First-principles data

vdW-DF-cx gives PtZrSe₄ [P-3m1] ((0001) plane strained biaxially by -0.8%) a theoretical band gap of 0.00 eV.
HSE06@PBE predicts that MoW₂O₉ [P-3m1] has a theoretical band gap of 1.91 eV.
HSE06@PBE predicts that zinc telluride (ZnTe) ((001) plane strained biaxially by +2%) has a theoretical band gap of 1.72 eV. Experimentally, unstrained ZnTe (sphalerite, F-43m) has a band gap of 2.2 eV.
DFT (PBEsol) gives Ba2InTaO6 [P4/mmm] (-1.5% biaxial strain in the (110) plane, other dimensions held) a theoretical band gap of 0.44 eV.